Calculations on In3Ga2P2As3 [R3m] with r²SCAN+D3(BJ) (remark: doubtful: the gap is so narrow that the bands may be crossed or inverted) yield a computed bandgap of 0.11 eV.
Calculations on tetragonal CoCuAl4 [P4/mmm] (keeping the IrCuAl4 lattice) with DFT (r2SCAN) yield a computed bandgap of 0.00 eV.
Calculations on monoclinic ZrTi3O8 [Cm] ((100)-plane biaxial strain: +1.6%) with HSEsol yield a computed bandgap of 4.26 eV.
Calculations on RuO4 [C2/c] (at 8 GPa) with DFT-LDA yield a computed bandgap of 1.96 eV.
Calculations on Ge7Si5 [Cm] with DFT (r2SCAN) yield a computed bandgap of 0.62 eV.
With r²SCANh, we obtain for CuAu-ordered InGaSb2 [P-4m2] a computed bandgap of 0.59 eV. In the lab, Ga0.5In0.5Sb (alloy, F-43m) shows a band gap of 0.43 eV.
Calculations on tetragonal HfZrO4 (HZO) [P-4m2] ((001)-plane biaxial strain: -0.8%) with HSE06@PBE yield a computed bandgap of 6.34 eV.
Calculations on trigonal Ge5Si7 [P3m1] with hybrid DFT (HSE06) yield a computed bandgap of 1.00 eV.
Calculations on trigonal B2NP [P3m1] with PBE0 yield a computed bandgap of 1.73 eV.
Calculations on monoclinic SiGe [Cc] with HSE06@PBE yield a computed bandgap of 1.04 eV. In the lab, Si0.5Ge0.5 (alloy, amorphous) shows an optical gap of 1.45 eV (film, hydrogenated a-Si,Ge:H, about 50 at.% Ge, glow discharge, Tauc plot).
With DFT (r2SCAN), we obtain for rhombohedral Ta2Nb2WC5 [R-3m] ((0001)-plane biaxial strain: +2%) a computed bandgap of 0.00 eV.
With HSE06@PBE, we obtain for trigonal Al4Te2SeS [P3m1] (+2% [1-100] uniaxial strain, lateral dimensions fixed) a computed bandgap of 1.47 eV.